Calculated properties

Within r2SCAN+U, Ni2MnGeO6 (space group P63/mcm, hexagonal) is found to have a net magnetic moment μ of 0.00 Bohr magnetons per atom. Within DFT (r2SCAN), the Zr-Fe compound ZrFe (space group Cmcm, orthorhombic) is found to have a net magnetic moment μ of 0.00 Bohr magnetons per atom.